tetragonal HfGa2Al in I-4m2, #119, (101) surface plane; r2SCAN meta-GGA; surface energy 1.5 J/m2
tetragonal SrSiAs2 in I-42d, #122, (110) surface plane; r2SCAN meta-GGA; surface energy 0.6 J/m2
tetragonal SnGe25Si14 in P-4, #81, (211) surface plane; r2SCAN meta-GGA (remark: may be polar); surface energy 1.3 J/m2
monoclinic Ta12MoO33 in C2, #5, (40-3) surface plane; r2SCAN meta-GGA (remark: may be polar); surface energy 1.3 J/m2
cubic Cu6InO8 in Fm-3m, #225, (110) surface plane; r2SCAN meta-GGA; surface energy 0.9 J/m2
orthorhombic LiZn2Be2AlS6 in Pna2_1, #33, (310) surface plane; r2SCAN meta-GGA; surface energy 0.5 J/m2
tetragonal SrCoGa6 in P4/mmm, #123, (001) surface plane, no spin; r2SCAN meta-GGA; surface energy 1.0 J/m2
C54-titanium disilicide, (311) surface plane; r2SCAN meta-GGA; surface energy 1.8 J/m2
CrB-type HfAl, (130) surface plane; r2SCAN meta-GGA; surface energy 2.0 J/m2
monoclinic BaCa7Mn15BeP16 in Cm, #8, (010) surface plane; r2SCAN meta-GGA; surface energy 0.9 J/m2
triclinic copper pyrovanadate (Cu2V2O7) in P-1, #2, (-111) surface plane; r2SCAN+U; surface energy 0.6 J/m2
hexagonal Sr3Ca3RhPd2 in P-62m, #189, (21-30) surface plane; r2SCAN+rVV10; surface energy 0.7 J/m2
In2GaN3 in Cm, (010) surface; r2SCAN meta-GGA; surface energy 1.7 J/m2
chalcopyrite BeCN2 in I-42d, #122, (102) surface plane; r2SCAN meta-GGA; surface energy 2.0 J/m2
alpha-tin selenide in Pnma, #62, (100) surface plane; r2SCAN+rVV10; surface energy 0.3 J/m2
hexagonal ditantalum nitride in P-31m, #162, (0001) surface plane; r2SCAN meta-GGA; surface energy 2.8 J/m2
Cu4Mg4NiO9 in Imm2, (701) surface; r2SCAN meta-GGA (remark: may be polar); surface energy 0.9 J/m2
Tl2GaAlTe4 in I-42m, (110) surface; r2SCAN+rVV10; surface energy 0.3 J/m2
CsGaSe2 in C2/m, (20-1) surface; r2SCAN+rVV10; surface energy 0.2 J/m2
orthorhombic NiIn8Se6 in Pnnm, #58, (011) surface plane, no spin; r2SCAN+rVV10; surface energy 0.5 J/m2
tetragonal Be2SnSiP4 in I-4, #82, (102) surface plane; r2SCAN meta-GGA; surface energy 1.1 J/m2
triclinic Ba3SrC6 in P-1, #2, (001) surface plane; r2SCAN+rVV10; surface energy 0.8 J/m2
chalcopyrite BeSiAs2, (110) surface plane; r2SCAN+rVV10; surface energy 1.1 J/m2
y-yttrium disilicate, (101) surface plane; r2SCAN meta-GGA; surface energy 1.1 J/m2